{"compound": "Ti3Fe3CN5", "space_group": "P3m1", "system": "on the lattice of Ti3Al3CN5", "method": "OFR2", "calculated band gap [eV]": 0.00}
{"compound": "Cr2TaHfC4", "space_group": "P2/m", "method": "HSE06", "remark": "not the ground state", "calculated band gap [eV]": 0.00}
{"compound": "InGaAlN3", "space_group": "P-4m2", "system": "ordered, space group Pmm2, 40% unlike pairs", "method": "HSE06", "remark": "doubtful: a label or description may not fit the structure that was computed", "calculated band gap [eV]": 2.28}
{"compound": "Ag2SrO2", "space_group": "P-3m1", "method": "PBEsol", "calculated band gap [eV]": 0.00}